Relaxed structures from a DFT study of an ordered monolayer of the phosphonic acid C4H11O3P (R-PO(OH)2 → RPO3* + H2, R = butyl) on bare RuAl(110)

They can include metastable forms, forms that only their symmetry keeps from distorting, and reference structures, such as a clean host or a free molecule. Many lattices were held, and may come from another functional. Learned potentials proposed many of the starting structures, and made any amorphous part.

A slab (8 Al, 4 C, 9 H, 3 O, 1 P and 8 Ru atoms), relaxed in rev-vdW-DF2 with the first 8 atoms held:
33
Lattice="-2.9768 4.2098 0 -2.9768 -4.2098 0 0 0 36" pbc="T T F"
Ru -2.977 -2.105 1
Al -4.465 0 1
Al -1.488 0 1
Ru -2.977 2.105 1
Al -1.488 -2.105 3.105
Ru -2.977 0 3.105
Ru 0 0 3.105
Al -1.488 2.105 3.105
Ru -2.977 -2.133 5.241
Al -4.424 -0.003 5.21
Al -1.516 0.001 5.203
Ru -2.984 2.126 5.219
Ru -5.93 -0.022 7.283
Ru -2.9 -0.028 7.336
Al -4.42 2.035 7.313
Al -1.546 2.123 7.269
O -2.316 -1.519 8.888
O -1.733 1.884 9.128
O -5.74 0.258 9.483
P -3.272 -2.532 9.689
H -1.151 -1.264 11.219
C -3.19 -1.982 11.396
H -3.688 -0.995 11.41
C -1.748 -1.882 11.914
H -4.258 1.325 11.908
H -3.803 -2.668 12.008
H -2.633 3.705 13.154
C -1.685 -1.291 13.324
H -2.186 -0.303 13.322
C -3.228 3.07 13.833
H -2.724 2.091 13.893
H -2.267 -1.924 14.02
H -3.197 3.524 14.836

A slab (8 Al, 4 C, 9 H, 3 O, 1 P and 8 Ru atoms), relaxed in rev-vdW-DF2 with the first 8 atoms held:
33
Lattice="-2.9768 4.2098 0 -2.9768 -4.2098 0 0 0 36" pbc="T T F"
Ru -2.977 -2.105 1
Al -4.465 0 1
Al -1.488 0 1
Ru -2.977 2.105 1
Al -1.488 -2.105 3.105
Ru -2.977 0 3.105
Ru 0 0 3.105
Al -1.488 2.105 3.105
Al -4.481 0.008 5.144
Al -1.48 -0.018 5.102
Ru -2.985 -2.095 5.321
Ru -2.955 2.096 5.299
Ru -2.953 -0.016 7.13
Ru -0.072 -0.014 7.19
Al -4.428 2.056 7.54
Al -4.427 -2.088 7.664
O -3.77 1.098 9.085
O -4.048 -1.464 9.403
O -0.144 0.058 9.371
P -4.621 -0.062 9.772
H -1.381 -1.867 11.347
C -4.361 0.182 11.533
H -3.279 0.019 11.685
H -2.89 -2.534 11.981
C -4.768 1.575 12.03
H -4.892 -0.619 12.078
H -1.308 -0.196 13.323
H -3.167 1.732 13.469
C -4.268 1.836 13.454
C -1.684 -0.996 13.984
H -2.779 -0.89 14.043
H -4.656 1.052 14.132
H -1.277 -0.818 14.992

A slab (8 Al, 4 C, 9 H, 3 O, 1 P and 8 Ru atoms), relaxed in rev-vdW-DF2 with the first 8 atoms held:
33
Lattice="-2.9768 4.2098 0 -2.9768 -4.2098 0 0 0 36" pbc="T T F"
Ru -2.977 -2.105 1
Al -4.465 0 1
Al -1.488 0 1
Ru -2.977 2.105 1
Al -1.488 -2.105 3.105
Ru -2.977 0 3.105
Ru 0 0 3.105
Al -1.488 2.105 3.105
Al -4.475 0.023 5.068
Al -1.475 0.019 5.158
Ru -2.974 -2.071 5.346
Ru -2.973 2.104 5.299
Ru -5.829 -0.073 7.126
Ru -3.104 -0.036 7.171
Al -1.501 1.884 7.604
Al -4.39 2.172 7.627
O -3.309 0.032 9.298
O -4.056 -2.396 9.38
O -1.584 -1.838 9.441
P -2.995 -1.356 9.874
H -3.156 -3.52 11.654
C -3.092 -1.352 11.666
H -4.14 -1.102 11.906
H -2.457 -0.535 12.053
H -4.586 1.365 12.174
C -2.702 -2.714 12.261
C -3.148 -2.869 13.716
H -3.144 3.369 13.714
H -1.27 1.457 13.768
H -2.725 -2.047 14.324
H -4.625 -0.115 14.346
C -5.721 -0.005 14.316
H -0.145 -0.122 15.343

A slab (20 Al, 8 C, 18 H, 6 O, 2 P and 20 Ru atoms), relaxed in rev-vdW-DF2 with the first 20 atoms held:
74
Lattice="2.9768 8.4196 0 -5.9535 4.2098 0 0 0 36" pbc="T T F"
Ru -2.977 2.105 1
Ru 0 2.105 1
Al -4.465 4.21 1
Al -1.488 4.21 1
Al 1.488 4.21 1
Ru -2.977 6.315 1
Ru 0 6.315 1
Al -1.488 8.42 1
Al 1.488 8.42 1
Ru -2.977 10.524 1
Ru 0 0 3.105
Al -1.488 2.105 3.105
Ru -2.977 4.21 3.105
Ru 0 4.21 3.105
Al -4.465 6.315 3.105
Al -1.488 6.315 3.105
Al 1.488 6.315 3.105
Ru -2.977 8.42 3.105
Ru 0 8.42 3.105
Al -1.488 10.524 3.105
Al -4.507 4.201 5.191
Al -1.465 4.213 5.164
Ru -2.984 6.306 5.206
Ru 0.012 6.323 5.216
Al -4.462 8.42 5.234
Al -1.519 8.417 5.161
Al 1.532 8.427 5.19
Ru 0.001 10.523 5.232
Ru 0.003 2.12 5.269
Ru -2.989 10.511 5.274
Ru -2.955 4.279 7.181
Ru -0.025 8.349 7.174
Ru 0.001 0.01 7.348
Ru -0.038 4.279 7.345
Al -1.49 6.311 7.299
Al -4.461 6.363 7.345
Al -1.417 10.543 7.341
Al -1.574 2.09 7.367
Al 1.499 6.286 7.393
Ru -2.925 8.356 7.359
O -5.127 5.697 8.963
O 2.109 6.902 9.06
O -1.386 10.683 9.203
O -1.602 1.988 9.253
O 0.083 3.902 9.452
O -2.99 8.714 9.486
P -0.202 2.427 9.751
P -2.75 10.2 9.774
H -3.666 4.963 10.631
H -1.769 6.583 11.037
H -0.315 9.245 11.221
H -4.05 7.444 11.324
C 0.063 2.103 11.498
H -1.342 4.931 11.511
C -2.862 10.551 11.536
C -3.48 5.38 11.635
H -0.248 1.066 11.704
C -2.008 5.774 11.75
H -2.534 11.598 11.653
H 2.014 6.305 11.776
C -4.418 6.569 11.889
H -0.625 2.766 12.048
C -0.55 9.614 12.235
H -3.147 2.232 12.269
H -3.712 4.574 12.358
H -2.451 8.593 12.356
C -2.065 9.619 12.458
H -1.766 6.13 12.765
H -4.379 6.843 12.959
H -0.17 7.711 13.232
H 1.252 8.773 13.159
C 0.159 8.761 13.288
H -2.274 9.926 13.5
H -0.058 9.124 14.307

A slab (20 Al, 8 C, 18 H, 6 O, 2 P and 20 Ru atoms), relaxed in rev-vdW-DF2 with the first 20 atoms held:
74
Lattice="-8.9303 8.4196 0 -2.9768 -4.2098 0 0 0 36" pbc="T T F"
Ru -2.977 -2.105 1
Al -4.465 0 1
Al -1.488 0 1
Ru -8.93 2.105 1
Ru -5.954 2.105 1
Ru -2.977 2.105 1
Al -10.419 4.21 1
Al -7.442 4.21 1
Al -4.465 4.21 1
Ru -8.93 6.315 1
Al -4.465 -2.105 3.105
Al -1.488 -2.105 3.105
Ru -5.954 0 3.105
Ru -2.977 0 3.105
Ru 0 0 3.105
Al -7.442 2.105 3.105
Al -4.465 2.105 3.105
Ru -8.93 4.21 3.105
Ru -5.954 4.21 3.105
Al -7.442 6.315 3.105
Al -1.486 -0.006 5.146
Al -4.482 -0.008 5.184
Ru -8.934 2.12 5.212
Ru -5.948 2.087 5.212
Al -10.402 4.219 5.193
Al -7.433 4.208 5.17
Al -4.477 4.208 5.16
Ru -2.987 -2.106 5.266
Ru -2.98 2.098 5.301
Ru -8.921 6.32 5.288
Ru -3.013 -4.156 7.243
Ru -2.953 -0.047 7.234
Ru -5.941 4.216 7.234
Ru -6.016 -0.025 7.252
Al -7.44 2.125 7.27
Ru -8.881 4.253 7.274
Al -4.59 2.057 7.392
Al -7.311 6.363 7.379
Al -4.458 -2.08 7.519
Al -1.507 -2.114 7.453
O -9.576 5.737 9.013
O -5.23 -1.603 9.147
O -4.69 2.02 9.257
O -7.178 6.415 9.261
O -2.942 0.146 9.381
O -9.006 8.211 9.406
P -3.284 1.585 9.779
P -8.613 6.773 9.751
H -10.797 5.66 11.304
C -8.782 6.426 11.507
C -3.261 1.778 11.563
H -8.279 5.457 11.672
H -1.797 -1.075 11.817
H -5.329 1.204 11.824
H -3.4 2.855 11.764
H -2.249 1.505 11.911
H -4.18 -0.124 12.04
C -10.247 6.359 11.96
H -8.212 7.191 12.063
C -4.345 0.947 12.258
H -3.411 -3.42 13.241
C -10.37 5.911 13.419
H -9.835 4.951 13.547
H -3.442 -1.72 13.761
C -4.376 1.184 13.769
C -2.893 -2.669 13.862
H -4.49 2.266 13.96
H -6.484 0.711 14.054
H -9.856 6.637 14.076
H -3.401 0.898 14.207
H -5.394 -0.665 14.329
C -5.503 0.422 14.465
H -2.968 -2.991 14.913
H -5.519 0.622 15.548

A slab (20 Al, 8 C, 18 H, 6 O, 2 P and 20 Ru atoms), relaxed in rev-vdW-DF2 with the first 20 atoms held:
74
Lattice="-8.9303 8.4196 0 -2.9768 -4.2098 0 0 0 36" pbc="T T F"
Ru -2.977 -2.105 1
Al -4.465 0 1
Al -1.488 0 1
Ru -8.93 2.105 1
Ru -5.954 2.105 1
Ru -2.977 2.105 1
Al -10.419 4.21 1
Al -7.442 4.21 1
Al -4.465 4.21 1
Ru -8.93 6.315 1
Al -4.465 -2.105 3.105
Al -1.488 -2.105 3.105
Ru -5.954 0 3.105
Ru -2.977 0 3.105
Ru 0 0 3.105
Al -7.442 2.105 3.105
Al -4.465 2.105 3.105
Ru -8.93 4.21 3.105
Ru -5.954 4.21 3.105
Al -7.442 6.315 3.105
Ru -2.998 -2.107 5.218
Al -7.397 0.01 5.223
Al -4.465 0.011 5.236
Al -1.49 -0.026 5.153
Ru -8.95 2.095 5.247
Ru -5.964 2.134 5.232
Al -10.416 4.213 5.186
Al -7.458 4.214 5.196
Ru -8.929 6.306 5.214
Ru -2.937 2.093 5.251
Ru -0.039 0.033 7.235
Al -4.462 2.18 7.174
Ru -2.88 -0.141 7.314
Al -7.414 2.071 7.307
Ru -8.9 4.179 7.292
Ru -5.947 4.241 7.303
Al -10.4 6.225 7.289
Al -4.476 -2.138 7.448
Ru -5.862 0.013 7.382
Al -7.564 6.348 7.373
O -4.909 1.686 8.921
O -8.12 2.766 8.947
O -5.522 -1.586 9.006
O -7.573 6.357 9.264
O -5.743 4.555 9.436
O -2.939 0.141 9.511
P -3.515 1.539 9.661
P -9.111 1.796 9.735
H -4.209 3.037 11.327
C -3.806 2.009 11.367
H -5.713 0.989 11.465
C -8.976 2.158 11.49
H -9.244 3.222 11.615
H -7.914 2.051 11.776
H -2.832 2.04 11.883
H -7.937 5.51 11.929
H -4.353 0.037 12.077
C -4.784 1.054 12.063
H -6.58 4.414 12.217
C -6.909 5.463 12.332
C -5.116 1.5 13.487
H -5.573 2.507 13.454
H -6.991 0.397 13.648
C -6.925 5.848 13.812
H -7.3 6.883 13.911
H -4.179 1.61 14.064
C -6.049 0.528 14.205
H -8.869 1.65 14.202
H -5.586 -0.467 14.304
H -8.826 4.895 14.293
H -7.407 3.868 14.593
C -7.784 4.903 14.65
H -6.302 0.882 15.217
H -7.794 5.197 15.71

A slab (20 Al, 8 C, 18 H, 6 O, 2 P and 20 Ru atoms), relaxed in rev-vdW-DF2 with the first 20 atoms held:
74
Lattice="-8.9303 8.4196 0 -2.9768 -4.2098 0 0 0 36" pbc="T T F"
Ru -2.977 -2.105 1
Al -4.465 0 1
Al -1.488 0 1
Ru -8.93 2.105 1
Ru -5.954 2.105 1
Ru -2.977 2.105 1
Al -10.419 4.21 1
Al -7.442 4.21 1
Al -4.465 4.21 1
Ru -8.93 6.315 1
Al -4.465 -2.105 3.105
Al -1.488 -2.105 3.105
Ru -5.954 0 3.105
Ru -2.977 0 3.105
Ru 0 0 3.105
Al -7.442 2.105 3.105
Al -4.465 2.105 3.105
Ru -8.93 4.21 3.105
Ru -5.954 4.21 3.105
Al -7.442 6.315 3.105
Al -7.499 4.169 5.102
Ru -2.911 -2.102 5.221
Al -7.433 0.001 5.206
Al -4.472 -0.009 5.222
Al -1.478 0.018 5.158
Ru -2.964 2.11 5.221
Al -10.418 4.167 5.189
Ru -8.953 2.044 5.258
Ru -5.934 2.1 5.326
Ru -8.983 6.311 5.265
Ru -3.037 -4.039 7.239
Ru -6.263 4.269 7.249
Ru -4.38 -1.877 7.304
Ru -2.902 0.091 7.32
Al -4.323 2.148 7.305
Ru -8.876 4.305 7.267
Al -7.495 1.986 7.442
Al -7.463 6.519 7.398
Al -10.386 6.353 7.78
O -4.897 3.235 8.67
O -6.703 1.238 8.973
O -1.237 -1.622 9.58
Al -4.797 -2.155 9.75
P -7.119 -0.052 9.708
O -5.959 -0.85 10.315
O -2.477 0.499 10.385
H -6.308 4.679 10.442
P -2.127 -0.986 10.671
O -3.426 -1.804 10.878
H -7.848 2.478 10.967
C -5.343 4.582 10.978
C -7.997 1.677 11.714
H -5.429 3.724 11.667
H -9.157 7.91 11.964
H -7.086 6.353 12.109
C -1.181 -1.017 12.2
H -7.043 1.577 12.264
H -9.877 6.349 12.432
H -8.709 4.226 12.569
C -9.114 2.092 12.673
H -2.196 0.687 13.068
C -8.836 3.441 13.333
C -1.879 -0.325 13.375
H -6.276 5.524 13.445
H -2.8 -0.878 13.635
H -7.911 3.409 13.932
H -9.657 3.744 14.001
H -3.042 -3.863 14.327
C -0.975 -0.218 14.604
H -9.562 7.192 14.898
H -1.985 1.482 15.52
C -1.664 0.461 15.785
H -2.562 -0.098 16.095
H -0.998 0.534 16.658

A slab (20 Al and 20 Ru atoms), relaxed in rev-vdW-DF2 with the first 20 atoms held:
40
Lattice="-8.9303 8.4196 0 -2.9768 -4.2098 0 0 0 36" pbc="T T F"
Ru -2.977 -2.105 1
Al -4.465 0 1
Al -1.488 0 1
Ru -8.93 2.105 1
Ru -5.954 2.105 1
Ru -2.977 2.105 1
Al -10.419 4.21 1
Al -7.442 4.21 1
Al -4.465 4.21 1
Ru -8.93 6.315 1
Al -4.465 -2.105 3.105
Al -1.488 -2.105 3.105
Ru -5.954 0 3.105
Ru -2.977 0 3.105
Ru 0 0 3.105
Al -7.442 2.105 3.105
Al -4.465 2.105 3.105
Ru -8.93 4.21 3.105
Ru -5.954 4.21 3.105
Al -7.442 6.315 3.105
Ru -2.981 -2.066 5.245
Al -4.511 0.015 5.211
Al -1.468 0.021 5.218
Al -7.395 0.058 5.2
Ru -8.939 2.096 5.201
Ru -2.962 2.095 5.232
Al -10.413 4.21 5.178
Al -7.488 4.221 5.183
Ru -8.957 6.325 5.225
Ru -5.909 2.164 5.273
Ru -6.016 4.131 7.244
Ru -3.054 0.004 7.34
Al -7.534 2.05 7.332
Ru -11.848 4.212 7.295
Ru -8.976 4.201 7.311
Al -1.508 -2.084 7.401
Ru -4.478 -1.941 7.356
Al -4.231 2.329 7.383
Al -7.453 6.269 7.355
Al -1.41 0.463 9.14
